PBEsol gives ordered Sc0.5In0.5N (P4/mmm) (+2% [001] uniaxial strain) a volume of 12.0 Å³/atom. PBEsol predicts that Cd2PI (R3m) (+0.75% (0001) biaxial strain) has a volume of 31.1 Å³/atom. r2SCAN gives an isolated sheet of ordered Hf0.4Zr0.6S2 (+2.4% in-plane biaxial strain) a computed smallest direct gap of 1.842 eV. Experimentally, unstrained SiC (6H, P63mc) has a static permittivity of 10 (300 K). PBE gives moissanite-6H (silicon carbide) ((0001) biaxial strain, ε∥ = +1.5%, ε⊥ = 0) a static dielectric constant of 10.7. r2SCAN predicts that Ti3VSi2Ge2 (Pmmm) (-1.6% biaxial strain in the (001) plane) has a volume of 14.6 Å³/atom. PBE predicts that NbRu3O8 (R-3) (-3.6% [1-100] uniaxial strain) has a lattice constant c of 8.661 Å, a density of 7.343 g/cm³, a mean distance to the nearest neighbour of 1.999 Å, a shortest distance from Nb to its first shell of neighbours of 2.006 Å, a longest distance from Nb to its first shell of neighbours of 2.047 Å and a mean transverse strain of 1.184 %. PBEsol predicts that ordered In1.5Al0.5BN3 (Cm) (lattice parameters set to Ga3AlB2N6 values) (remark: doubtful) has a hole mass (harmonic mean over directions) of 0.638 m_e. LDA gives HfSTe (P6_3mc) a volume of 24.4 Å³/atom.